We ran DFT (LDA) on Ba₂Ni₂In [R-3m] (remark: doubtful: it includes the strain energy of another functional's geometry) and found that its ΔEf is -0.2 eV atom⁻¹.
When OsSi₂ [Fm-3m] (lattice fixed to that of FeSi₂) is calculated with PBEsol+SOC, the density of states within about 0.2 eV of the Fermi energy is 0.529 states/eV per atom.